DFT results

* HfZr2 (space group No. 187): GGA-PBEsol resistivity ρ at 300 K 43 μΩ·cm
* Nb2N (space group No. 194): HSE formation energy -0.7 eV per atom; vs lab value: Nb2N (hexagonal, P63/mmc): formation enthalpy -248.7 kJ/mol
* InAlTe3 (space group No. 11): LDA (remark: doubtful) reciprocal of the direction-averaged inverse hole effective mass 0.478 m_e
* LuAu2In2 (space group No. 139): r²SCAN orientationally averaged unscreened plasma frequency 6.067 eV, in-plane Drude plasma frequency 6.620 eV, Drude plasma frequency for light polarized along c 4.772 eV, ρ_0λ averaged over transport directions 12.63 10⁻¹⁶ Ω m², ρ_0λ within the basal plane 10.79 10⁻¹⁶ Ω m², out-of-plane (c-axis) ρλ product 19.19 10⁻¹⁶ Ω m²
* K2MgGeO4 (space group No. 82): LDA calculated energy band gap 3.8 eV
* TiMo2AlC2 (space group P63/mmc): GGA-PBEsol resistivity ρ at 300 K 44 μΩ·cm
* LaV2Si2C (space group No. 123): r²SCAN volume 15 Å³/atom
* ordered Sn0.625Si0.375 (space group No. 6): vdW-DF2 (remark: doubtful: it includes the strain energy of another functional's geometry) formation energy 0.2 eV per atom
* MnGa12 (space group No. 204): GGA-PBEsol volume 16 Å³/atom
* ordered SnTe0.5S1.5 (space group No. 166): r²SCAN calculated energy band gap 0.3 eV
* 1T-SnSe2 (space group P-3m1): vdW-DF minimum optical phonon frequency ω_min at the Γ point (imaginary modes negative) 110.7 1/cm
* InBi (space group F-43m): RPA@r2SCAN formation energy 0.0 eV per atom